DFT results

crystal, symmetry, case, method, remark, result
Sn2HfSiO8, "Immm, orthorhombic", "neutral Sn monovacancy (VSn), 24-atom cell", r²SCAN, -, "avg. 1NN radial relaxation around the defect (+ outward, − inward) 0.172 Å; max. displacement of host atoms 0.287 Å"
Sn3S4Se2, "C2/m, monoclinic", -, GLLB-SC, -, directionally averaged hole effective mass (harmonic mean) 0.501 m0
Ir2PuSi2(100) surface, "P4/nmm, tetragonal", 8.2 Å film, r²SCAN, not the ground state, WF 4.2 eV
kotulskite (PdTe), P63/mmc, -, HSE06, -, electronic DOS in a window of about ±0.4 eV centered on the Fermi energy 0.412 states/eV per atom
Ni2CuTeO6, "R3, rhombohedral", "neutral Ni-on-Te antisite defect (NiTe), 40-atom cell", PBEsol+U, -, electronic DOS in a window of about ±0.4 eV centered on the Fermi energy 0.329 states/eV per atom; spin polarisation near the Fermi level 10.84 %; total magnetic moment per cell 2.953 μ_B; largest on-site spin moment 1.736 μ_B
LiScPdGe, F-43m, -, WC, -, formation enthalpy -0.8 eV per atom
Sr3Ti2AlO9, P-3m1, "W substituting for Ti, 1 in 6", r²SCAN, -, electronic DOS in a window of about ±0.4 eV centered on the Fermi energy 0.254 states/eV per atom
Mn2YPN(100) surface, "Cmcm, orthorhombic", 3.6 Å film, HSE06, -, net magnetization 1.8 μB per atom